{"formula": "NiGa2GeO6", "sg": "C2/c", "xc": "r2SCAN+U", "EFG tensor eigenvalue V_zz for Ni [×10²¹ V/m²]": 1.67, "Ni quadrupolar asymmetry parameter η_Q": 0.20, "magnitude of e²qQ/h at the Ni site [MHz]": 6.55, "frequency of the uppermost Ni NQR line [MHz]": 3.30, "EFG tensor eigenvalue V_zz for Ga [×10²¹ V/m²]": -5.58, "Ga quadrupolar asymmetry parameter η_Q": 0.69}
{"formula": "Ti₃Ni₂Pd₂P₄", "sg": "Pm, No. 6", "xc": "r²SCAN", "orbital-resolved DOS at E_F for Ti 3d (eV⁻¹ per Ti atom)": 0.51, "orbital-resolved DOS at E_F for Ni 3d (eV⁻¹ per Ni atom)": 0.22, "orbital-resolved DOS at E_F for Pd 4d (eV⁻¹ per Pd atom)": 0.091, "orbital-resolved DOS at E_F for P 3p (eV⁻¹ per P atom)": 0.073}
{"formula": "KCrAs₂OSe₆", "sg": "C2, No. 5", "xc": "HSE", "calculated smallest direct gap [eV]": 1.97}
{"formula": "LaUO4", "sg": "R-3m", "xc": "r2SCAN+U shifted to the HSE06 gap", "RI (long-wavelength limit)": 2.18, "electronic part of the relative permittivity (ε_el)": 4.77, "589 nm refractive index": 2.25, "static electronic birefringence": 0.119, "optical birefringence at 589 nm": 0.137, "reciprocal dispersive power": 22}
{"formula": "C₁₈H₁₄O₄S₃", "sg": "P2₁, No. 4", "xc": "r2SCAN+rVV10", "nearest-neighbour bond length d(C–H) [angstrom]": 1.08, "nearest-neighbour spacing d(C–C) [angstrom]": 1.33, "nearest-neighbour bond length d(O–S) [angstrom]": 1.45, "nearest-neighbour bond length d(C–S) [angstrom]": 1.70}
{"formula": "Sr₄NiCoFe₂O₁₂", "sg": "Cm, No. 8", "xc": "r2SCAN+U", "Bader volume averaged over Sr sites [Å^3]": 14.9, "Bader volume averaged over Ni sites [Å^3]": 7.2, "Bader volume averaged over Co sites [Å^3]": 6.8, "Bader volume averaged over Fe sites [Å^3]": 6.5, "Bader volume averaged over O sites [Å^3]": 11.6}
{"formula": "AgInF₄", "sg": "C2/c, No. 15", "xc": "r²SCAN", "fluorine 2p occupation number per atom": 5.6, "band center ε_2p − E_VBM of occupied F states [eV]": -4.16}
{"formula": "Sr₂GaSn₂", "sg": "C2/m, No. 12", "xc": "r²SCAN", "absorptive part ε_2 of the interband dielectric function averaged from 800 to 2500 nm": 22}